hybrid DFT (HSE06) run on ZnTe (F-43m), K on Zn's site (remark: a charge may not be stable; not checked against measurements) finished: zero phonon line (electron capture at charge 0) = 1.87 eV, relaxation energy (electron capture at charge 0) = 0.58 eV, mean phonon energy (electron capture at charge 0) = 12 meV, lower bound on the Huang Rhys factor (electron capture at charge 0) = 46.9, classical barrier to nonradiative capture (electron capture at charge 0) = 0.72 eV, emission peak if radiative (electron capture at charge 0) = 1.29 eV
DD-RSH-CAM run on ordered AlSb₀.₅As₀.₅ (P4̄m2), palladium on the aluminum site, alloy with ordered site occupancies finished: zero phonon line (hole capture at charge -1) = 0.78 eV, relaxation energy (hole capture at charge -1) = 0.22 eV, mean phonon energy (hole capture at charge -1) = 23 meV, lower bound on the Huang Rhys factor (hole capture at charge -1) = 9.5, classical barrier to nonradiative capture (hole capture at charge -1) = 0.36 eV, emission peak if radiative (hole capture at charge -1) = 0.56 eV
hybrid DFT (HSE06) run on ordered Ga₀.₅Al₀.₅Sb (P4̄m2), barium on the aluminum site, alloy with ordered site occupancies (remark: a charge may not be stable; not checked against measurements) finished: zero phonon line (electron capture at charge 0) = 0.71 eV, relaxation energy (electron capture at charge 0) = 0.30 eV, mean phonon energy (electron capture at charge 0) = 11 meV, classical barrier to nonradiative capture (electron capture at charge 0) = 0.14 eV, emission peak if radiative (electron capture at charge 0) = 0.41 eV, emission width at 300 K (electron capture at charge 0) = 0.30 eV
r²SCAN+rVV10 with HSE06 band edges run on BiSbTe₃ (P2/m), cobalt on the bismuth site, alloy with ordered site occupancies (remark: an unsure finite-size correction; a charge may not be stable; this method missed its lab check on levels) finished: zero phonon line (hole capture at charge -2) = 0.41 eV, relaxation energy (hole capture at charge -2) = 0.07 eV, emission width at 300 K (hole capture at charge -2) = 0.14 eV
hybrid DFT (HSE06) run on ordered Mg₀.₅Zn₀.₅Se (P4̄m2), tantalum on the magnesium site, alloy with ordered site occupancies finished: zero phonon line (electron capture at charge +2) = 1.67 eV, relaxation energy (electron capture at charge +2) = 0.33 eV, mean phonon energy (electron capture at charge +2) = 27 meV, lower bound on the Huang Rhys factor (electron capture at charge +2) = 12.1, classical barrier to nonradiative capture (electron capture at charge +2) = 1.38 eV, emission peak if radiative (electron capture at charge +2) = 1.34 eV
DD-RSH-CAM run on silicon carbodiimide nitride (Aea2), gadolinium on the carbon site (remark: this method missed its lab check on levels) finished: zero phonon line (electron capture at charge 0) = 3.75 eV, relaxation energy (electron capture at charge 0) = 1.65 eV, emission peak if radiative (electron capture at charge 0) = 2.10 eV, emission width at 300 K (electron capture at charge 0) = 0.84 eV
hybrid DFT (HSE06) run on PbZrO3 (Pbam), Ru on Zr's site finished: zero phonon line (hole capture at charge -1) = 2.12 eV, relaxation energy (hole capture at charge -1) = 0.83 eV, mean phonon energy (hole capture at charge -1) = 70 meV, lower bound on the Huang Rhys factor (hole capture at charge -1) = 11.8, classical barrier to nonradiative capture (hole capture at charge -1) = 0.49 eV, emission peak if radiative (hole capture at charge -1) = 1.28 eV
DD-RSH-CAM run on clausthalite (lead monoselenide), phosphorus interstitial (remark: a lower state may be missing; this method missed its lab check on levels) finished: zero phonon line (electron capture at charge 0) = 0.35 eV, relaxation energy (electron capture at charge 0) = 0.17 eV, mean phonon energy (electron capture at charge 0) = 14 meV, lower bound on the Huang Rhys factor (electron capture at charge 0) = 12.5, classical barrier to nonradiative capture (electron capture at charge 0) = 0.05 eV
DD-RSH-CAM run on YAG (yttrium aluminium garnet) (Ia3̄d), rhodium on the aluminum site, lattice site of multiplicity 16 and Wyckoff letter a, bonded to 6 O, bond lengths averaging 1.92 Å finished: zero phonon line (electron capture at charge +1) = 5.38 eV, relaxation energy (electron capture at charge +1) = 0.98 eV, mean phonon energy (electron capture at charge +1) = 87 meV, lower bound on the Huang Rhys factor (electron capture at charge +1) = 11.2, classical barrier to nonradiative capture (electron capture at charge +1) = 4.93 eV, emission peak if radiative (electron capture at charge +1) = 4.40 eV
DD-RSH-CAM run on cubic zinc monosulfide, scandium on the zinc site (remark: this method missed its lab check on levels) finished: zero phonon line (hole capture at charge 0) = 3.59 eV, relaxation energy (hole capture at charge 0) = 0.35 eV, mean phonon energy (hole capture at charge 0) = 38 meV, lower bound on the Huang Rhys factor (hole capture at charge 0) = 9.3, classical barrier to nonradiative capture (hole capture at charge 0) = 7.47 eV, emission peak if radiative (hole capture at charge 0) = 3.24 eV
r²SCAN with HSE06 band edges run on InAlP2 (P-4m2), Bi on In's site finished: zero phonon line (electron capture at charge +1) = 1.31 eV, relaxation energy (electron capture at charge +1) = 0.16 eV, mean phonon energy (electron capture at charge +1) = 40 meV, lower bound on the Huang Rhys factor (electron capture at charge +1) = 4.0, classical barrier to nonradiative capture (electron capture at charge +1) = 2.09 eV, emission width at 300 K (electron capture at charge +1) = 0.23 eV
DD-RSH-CAM run on Dy2O3 (Ia-3), Rh on Dy's site, on the 8a site with 6 O neighbours at a mean 2.28 Å finished: zero phonon line (electron capture at charge +1) = 4.21 eV, relaxation energy (electron capture at charge +1) = 0.95 eV, mean phonon energy (electron capture at charge +1) = 72 meV, lower bound on the Huang Rhys factor (electron capture at charge +1) = 13.2, classical barrier to nonradiative capture (electron capture at charge +1) = 2.78 eV, emission peak if radiative (electron capture at charge +1) = 3.26 eV
DD-RSH-CAM run on ordered Mg₀.₂₅Zn₀.₇₅Se (P4̄3m), palladium on the zinc site, alloy with ordered site occupancies finished: zero phonon line (hole capture at charge -1) = 1.71 eV, relaxation energy (hole capture at charge -1) = 0.28 eV, mean phonon energy (hole capture at charge -1) = 27 meV, lower bound on the Huang Rhys factor (hole capture at charge -1) = 10.5, classical barrier to nonradiative capture (hole capture at charge -1) = 1.83 eV, emission peak if radiative (hole capture at charge -1) = 1.43 eV
hybrid DFT (HSE06) run on rhombohedral perovskite lanthanum aluminium oxide, tungsten on the aluminum site finished: zero phonon line (hole capture at charge +2) = 2.96 eV, relaxation energy (hole capture at charge +2) = 0.97 eV, mean phonon energy (hole capture at charge +2) = 88 meV, lower bound on the Huang Rhys factor (hole capture at charge +2) = 10.9, classical barrier to nonradiative capture (hole capture at charge +2) = 1.03 eV, emission peak if radiative (hole capture at charge +2) = 1.99 eV
r²SCAN+rVV10 with HSE06 band edges run on alpha-As2Te3 (C2/m), Pd on As's site, on the 4i site with 6 Te neighbours at a mean 2.87 Å (remark: this method missed its lab check on levels) finished: zero phonon line (hole capture at charge 0) = 0.52 eV, relaxation energy (hole capture at charge 0) = 0.14 eV, mean phonon energy (hole capture at charge 0) = 13 meV, lower bound on the Huang Rhys factor (hole capture at charge 0) = 11.2, classical barrier to nonradiative capture (hole capture at charge 0) = 0.26 eV, emission width at 300 K (hole capture at charge 0) = 0.20 eV
r²SCAN+rVV10 with HSE06 band edges run on cubic aluminium antimonide, rhenium on the aluminum site finished: zero phonon line (electron capture at charge +1) = 1.36 eV, relaxation energy (electron capture at charge +1) = 0.09 eV, emission width at 300 K (electron capture at charge +1) = 0.16 eV
r²SCAN with HSE06 band edges run on ordered Ga₀.₇₅Al₀.₂₅P (P4̄3m), zirconium on the gallium site, alloy with ordered site occupancies (remark: this method missed its lab check on levels) finished: zero phonon line (hole capture at charge 0) = 1.42 eV, relaxation energy (hole capture at charge 0) = 0.11 eV, emission width at 300 K (hole capture at charge 0) = 0.17 eV
hybrid DFT (HSE06) run on ordered In₀.₂₅Al₀.₇₅P (P4̄3m), sodium on the aluminum site, alloy with ordered site occupancies finished: zero phonon line (electron capture at charge -1) = 1.38 eV, relaxation energy (electron capture at charge -1) = 0.32 eV, mean phonon energy (electron capture at charge -1) = 33 meV, lower bound on the Huang Rhys factor (electron capture at charge -1) = 9.6, classical barrier to nonradiative capture (electron capture at charge -1) = 0.87 eV, emission peak if radiative (electron capture at charge -1) = 1.06 eV
hybrid DFT (HSE06) run on luzonite Ga₀.₇₅Al₀.₂₅As, bismuth on the aluminum site, alloy with ordered site occupancies finished: zero phonon line (hole capture at charge 0) = 0.95 eV, relaxation energy (hole capture at charge 0) = 0.11 eV, mean phonon energy (hole capture at charge 0) = 25 meV, lower bound on the Huang Rhys factor (hole capture at charge 0) = 4.6, classical barrier to nonradiative capture (hole capture at charge 0) = 1.54 eV, emission peak if radiative (hole capture at charge 0) = 0.84 eV
DD-RSH-CAM run on ordered Mg₀.₇₅Cd₀.₂₅Te (P4̄3m), vanadium on the magnesium site, alloy with ordered site occupancies (remark: this method missed its lab check on levels) finished: zero phonon line (electron capture at charge +1) = 2.56 eV, relaxation energy (electron capture at charge +1) = 0.41 eV, mean phonon energy (electron capture at charge +1) = 21 meV, lower bound on the Huang Rhys factor (electron capture at charge +1) = 19.4, classical barrier to nonradiative capture (electron capture at charge +1) = 2.84 eV, emission peak if radiative (electron capture at charge +1) = 2.15 eV
r²SCAN with HSE06 band edges run on ordered Sc₀.₁₂₅Al₀.₈₇₅N (Cm), phosphorus interstitial, alloy with ordered site occupancies (remark: a lower state may be missing) finished: zero phonon line (electron capture at charge +1) = 3.00 eV, relaxation energy (electron capture at charge +1) = 0.69 eV, mean phonon energy (electron capture at charge +1) = 88 meV, lower bound on the Huang Rhys factor (electron capture at charge +1) = 7.9, classical barrier to nonradiative capture (electron capture at charge +1) = 1.92 eV, emission width at 300 K (electron capture at charge +1) = 0.60 eV
DD-RSH-CAM run on ordered In₀.₇₅Al₀.₂₅As (P4̄3m), strontium on the indium site, alloy with ordered site occupancies (remark: a lower state may be missing; a charge may not be stable; this method missed its lab check on levels) finished: zero phonon line (electron capture at charge 0) = 0.82 eV, relaxation energy (electron capture at charge 0) = 0.19 eV, mean phonon energy (electron capture at charge 0) = 19 meV, classical barrier to nonradiative capture (electron capture at charge 0) = 0.51 eV, emission peak if radiative (electron capture at charge 0) = 0.63 eV, emission width at 300 K (electron capture at charge 0) = 0.24 eV
hybrid DFT (HSE06) run on tetragonal perovskite barium metatitanate, bromine on the oxygen site, site 1b, first coordination shell 2 × Ti, average site–Ti distance 2.05 Å (remark: the perfect host is probably unstable at 0 K; this method missed its lab check on levels) finished: zero phonon line (hole capture at charge 0) = 3.20 eV, relaxation energy (hole capture at charge 0) = 0.75 eV, mean phonon energy (hole capture at charge 0) = 80 meV, lower bound on the Huang Rhys factor (hole capture at charge 0) = 9.3, classical barrier to nonradiative capture (hole capture at charge 0) = 2.01 eV, emission peak if radiative (hole capture at charge 0) = 2.45 eV
DD-RSH-CAM run on Al8SbAs7 (F-43m), P on Al's site, an ordered alloy, on the 16e site with 3 As + 1 Sb neighbours at a mean 2.49 Å finished: zero phonon line (electron capture at charge +2) = 1.03 eV, relaxation energy (electron capture at charge +2) = 0.22 eV, mean phonon energy (electron capture at charge +2) = 31 meV, lower bound on the Huang Rhys factor (electron capture at charge +2) = 7.1, classical barrier to nonradiative capture (electron capture at charge +2) = 0.75 eV, emission peak if radiative (electron capture at charge +2) = 0.81 eV
DD-RSH-CAM run on ordered Mg₀.₅Zn₀.₅O (Pmc2₁), cobalt on the zinc site, alloy with ordered site occupancies (remark: this method missed its lab check on levels) finished: zero phonon line (electron capture at charge +1) = 2.98 eV, relaxation energy (electron capture at charge +1) = 1.27 eV, mean phonon energy (electron capture at charge +1) = 80 meV, lower bound on the Huang Rhys factor (electron capture at charge +1) = 15.9, classical barrier to nonradiative capture (electron capture at charge +1) = 0.58 eV, emission peak if radiative (electron capture at charge +1) = 1.71 eV
hybrid DFT (HSE06) run on c-boron monophosphide, gadolinium on the boron site (remark: not converged with the cell's size) finished: zero phonon line (electron capture at charge +1) = 1.57 eV, relaxation energy (electron capture at charge +1) = 0.14 eV, mean phonon energy (electron capture at charge +1) = 52 meV, lower bound on the Huang Rhys factor (electron capture at charge +1) = 2.7, classical barrier to nonradiative capture (electron capture at charge +1) = 3.66 eV, emission peak if radiative (electron capture at charge +1) = 1.43 eV
r²SCAN+rVV10 with HSE06 band edges run on wurtzite cadmium monosulfide, platinum interstitial (remark: a lower state may be missing) finished: zero phonon line (electron capture at charge +1) = 1.36 eV, relaxation energy (electron capture at charge +1) = 0.31 eV, mean phonon energy (electron capture at charge +1) = 31 meV, lower bound on the Huang Rhys factor (electron capture at charge +1) = 10.0, classical barrier to nonradiative capture (electron capture at charge +1) = 0.87 eV, emission width at 300 K (electron capture at charge +1) = 0.32 eV
hybrid DFT (HSE06) run on ordered AlSb₀.₇₅As₀.₂₅ (P4̄3m), nickel interstitial, alloy with ordered site occupancies (remark: a lower state may be missing; this method missed its lab check on levels) finished: zero phonon line (hole capture at charge 0) = 0.75 eV
r²SCAN with HSE06 band edges run on Al₇BN₈ (Cm), lead on the aluminum site, ordered alloy, Wyckoff position 4b, coordinated by 4 N at an average distance of 1.90 Å (remark: this method missed its lab check on levels) finished: zero phonon line (hole capture at charge 0) = 3.19 eV, relaxation energy (hole capture at charge 0) = 0.83 eV, mean phonon energy (hole capture at charge 0) = 73 meV, lower bound on the Huang Rhys factor (hole capture at charge 0) = 11.4, classical barrier to nonradiative capture (hole capture at charge 0) = 1.68 eV, emission width at 300 K (hole capture at charge 0) = 0.61 eV